First-principles data

r2SCAN's bands fitted to HSE06's (with spin-orbit coupling) run on Pb2SeS [R-3m] finished: energy gap E_g of the band structure used, at the HSE06+SOC level = 0.30 eV
r2SCAN meta-GGA run on intermetallic CaAcPt4 [F-43m, cubic] finished: G-modulus = 55 GPa, E = 146 GPa
HSE06 hybrid DFT run on chromium uranium oxide Cr2UO6 [P-31m, trigonal] finished: calculated direct band gap = 2.75 eV
r2SCAN, from the Fermi surface run on intermetallic Sc2Co [I4/mcm, tetragonal] finished: average plasma frequency ω_p = 2.35 eV